Simulation summary

Crystal	Space group	Case	Functional	Remark	Result
CoNi5	P2/m	-	r²SCAN	-	near-Fermi-level density of states (DOS, window half-width ≈ 0.2 eV) 1.046 states/eV per atom; near-E_F spin polarization -74.96 %; max. atomic spin moment m_s 1.919 Bohr magnetons
Ca3Pd4Al4	I-42m	V(Ca)^0, supercell size: 33 atoms	r²SCAN	-	average outward breathing displacement of the defect's nearest neighbours 0.005 Å; largest atomic shift in the host crystal 0.513 Å
Zr2CoSi2	C2/m	-	PET-OMat-S (machine-learned potential)	-	ΔE_f -0.9 eV per atom
NiRe2O8 (nickel perrhenate)	P-3m1	V(O)^0 (1-fold site), 33-atom supercell, referenced to the pure elements	r²SCAN+rVV10	doubtful	E_f 3.9 eV
SrRuGe3	I4mm	(100) surface, 6.6 Å film	GGA-PBEsol	-	surface energy 1.0 J/m^2
Hf2RuSi2	C2/m	(010) facet, t_film = 8.0 Å	r²SCAN	-	near-Fermi-level density of states (DOS, window half-width ≈ 0.2 eV) 0.722 states/eV per atom
Mg4Au3Bi	R-3m	-	GGA-PBEsol	-	ΔE_f -0.4 eV per atom
Rb (rubidium)	I4/mmm	(001) facet, t_film = 10.7 Å	HSE	doubtful	near-Fermi-level density of states (DOS, window half-width ≈ 0.2 eV) 1.055 states/eV per atom
MnFeGa	I4mm	Mn(Ga)^0, 27-atom supercell, referenced to the pure elements	r²SCAN	doubtful: it includes the strain energy of another functional's geometry	E_f 0.0 eV
5H-CaAlSi	P-6m2	Sn substituting for Si (site 3 of 3), 1 in 20	HISS	-	near-Fermi-level density of states (DOS, window half-width ≈ 0.4 eV) 0.235 states/eV per atom
CaRu2Zn2B	P4/mmm	-	GGA-PBEsol	-	near-Fermi-level density of states (DOS, window half-width ≈ 0.4 eV) 0.626 states/eV per atom
Ta4WTe10	Cm	V(Ta)^0 (site 4 of 4), supercell size: 45 atoms	mBEEF	-	near-Fermi-level density of states (DOS, window half-width ≈ 0.4 eV) 0.610 states/eV per atom
Hf3WAl8	R3m	Zn substituting for Al (site 2 of 4), 1 in 32	r²SCAN	-	substitutional energy -0.2 eV
Mg3Pb4Se7	C2/m	(100) facet, t_film = 8.3 Å	HSE	-	mean nearest-neighbor separation 2.710 Å; slab thickness between the outermost nuclei 6.829 Å; shortest nearest-neighbor distance 2.638 Å
Na2CdSnS4	I-4	(100) facet, t_film = 9.7 Å	sX-LDA	-	valence band maximum below the vacuum level 6.3 eV
Ba2Ti2O5	P4/mmm	-	r²SCAN	-	near-Fermi-level density of states (DOS, window half-width ≈ 0.4 eV) 0.373 states/eV per atom